Calculated properties

We ran r2SCAN ΔSCF on r2SCAN+rVV10 geometries on a C atom (in C2H6Si; bonded to 3 H and Si; one of 2 alike) of the adsorbed product of the step O-H* + O-SiMe2(NMe2)* → (O)2SiMe2* + HNMe2 (earlier: SiMe2(NMe2)2 binds at O-H and loses NMe2 as HNMe2) on am-SiO$_{2}$ with a surface OH concentration of 4.1 per nm² (coverage 0.69 per nm²) (remark: not checked against measurements; one small patch, and a learned potential made the glass; the surface is metastable, as it has a lower form; the product may have lower forms) and found that its C 1s XPS chemical shift vs. C bonded to 3 H and one Si in gas-phase BDMADMS is 0.53 eV, its ΔBE_initial(C 1s) vs. C bonded to 3 H and Si in SiMe2(NMe2)2(g) is 0.91 eV and its final-state (FS) component of the C 1s core-electron binding energy shift from C coordinated by 3 H and one Si in gas-phase bis(dimethylamino)dimethylsilane (BDMADMS) is -0.38 eV.
We ran ωB97M(2)//PBE0-D3(BJ) on the gas-phase reaction Sr(iPr-fmd)2 → Sr(iPr-fmd) + iPr-fmd (iPr-fmd: N,N'-diisopropylformamidinato) (remark: not checked against measurements) and found that its reaction enthalpy for bond cleavage at 298 K is 417.0 kJ/mol.
We ran HSE06 on the point defect $\mathrm{Zn_{Si}}$ in 4H-SiC (P6$_{3}$mc) (4H polytype, charge 0, spin 1, on the hexagonal site of Si, about Cs symmetry, nucleus: Zn with 4 C at 1.96 to 2.12 Å, part of the defect, 2.12 Å from the atom with the most spin) (remark: the isotropic part lacks core polarization) and found that its isotropic hyperfine coupling constant of ⁶⁷Zn is -44.1 MHz and its axial hyperfine parameter b(⁶⁷Zn) (where A∥ = a + 2b) is -5.96 MHz.
When a rearranged configuration of F-bearing a-Al$_{2}$O$_{3}$ after F-for-O substitution (3.6 O nm⁻², 2 F per O) (1.11 nm² cell) is calculated with r2SCAN+rVV10 (remark: a rebuilt layer, which a real surface needn't reach; from a provisional projection; one patch of a glass that a learned potential made), the mean ICOHP before surface modification of the Al–F and Al–O backbonds that stay unbroken (surface Al that binds 1 of the added F atoms) is -5.19 eV and the mean back-bond ICOHP after the modification step for surface aluminum bearing 1 added F (intact bonds to fluorine and oxygen only) is -5.12 eV.
We ran ωB97M-V//ωB97X-D3(BJ) on the gas-phase dissociation Te(OEt)2⁺ → Te(OEt) + OEt⁺ (rearranged) (remark: not checked against measurements) and found that its 0 K dissociation energy is 0.80 eV.
When perovskite GdScO3 ((001) film at -1% biaxial strain, space group P21/m) is calculated with r2SCAN+rVV10 (remark: not checked against measurements), the elastic strain energy relative to the stress-free state is 13.1 meV per formula unit and the in-plane stress (σ$_{xx}$ + σ$_{yy}$)/2 (tensile positive) is -3.2 GPa.
We ran LAK on r2SCAN geometries on an O atom (bonded to 2 Ga and 1 Zn; 2.84 Å from the defect) at an O vacancy (charge +2; the missing O was bonded to 3 Ga and 1 Zn; nearest metals Ga at 1.9 Å, Zn at 2.4 Å, Ga at 2.4 Å, Ga at 2.5 Å and Ga at 3.2 Å) in Ga-Zn-O in the amorphous phase (Ga:Zn at. ratio 5:1) (remark: such values missed their lab check; a learned potential made the glass) and found that its oxygen-17 quadrupolar coupling C_Q is 5.36 MHz.
When Ru_4/β-Si$_{3}$N$_{4}$(10$\bar{1}$0) with surface NH$_{2}$ and NH densities of 4.5 and 4.5 nm⁻², respectively (unreacted with the surface) is calculated with r2SCAN+rVV10 (remark: this method missed its lab check; may include a change of the surface itself), the energy of the heaped or upright form less the flat-lying form is -0.37 eV.
When the gas-phase ion-pair formation e⁻ + HCOOMe → O2CH⁻ + CH3⁺ + e⁻ (parent molecule: methyl formate) is calculated with PBE0-D3(BJ)//ωB97X-D3(BJ) (remark: not checked against measurements), the thermochemical reaction threshold ΔE(0 K) is 10.32 eV.
We ran r2SCAN on PBEsol geometries on silicon atoms randomly occupying platinum lattice sites in PtSi (Pnma) (6.0 per 100 lattice sites, or 12% of the Pt sites) (remark: the perfect host distorts too; many defects may have changed form on relaxing) and found that its N(E$_{F}$) is 0.27 states/(eV atom).
When a Zn atom (bonded to 4 O; 2.29 Å from the defect) at interstitial H (charge +1; as a hydroxyl; nearest metals Zn at 2.3 Å, In at 2.6 Å, In at 2.7 Å, In at 2.8 Å and In at 2.8 Å) in In-Zn-O in the amorphous phase (In:Zn at. ratio 2:1) is calculated with r2SCAN (remark: not checked against measurements; a learned potential made the glass; without the cell's charged background, about 0.2 eV higher per unit of positive charge; with the core hole its sign may differ), the Zn 1s XPS binding energy shift (initial-state approximation) referenced to the mean of all Zn sites in the defect-free film is 0.23 eV and the defect-induced initial-state shift in the Zn 1s binding energy of the same atom is 0.13 eV.
When the bond scission of adsorbed SiF(CH$_{3}$)$_{2}$ that gives Si(CH$_{3}$)$_{2}$* and F* on tungsten (110) is calculated with harmonic transition-state theory on RPBE//rev-vdW-DF2, the log10(k$_{1}$/s⁻¹), forward step, T = 200 °C is 8.4, the log10(k$_{1}$/s⁻¹), forward step, T = 300 °C is 9.2, the log10(k$_{1}$/s⁻¹), forward step, T = 400 °C is 9.8 and the log10 of the reverse rate coefficient in s⁻¹ per surface site at 300 °C, for unit coverages of the reacting species is 9.6.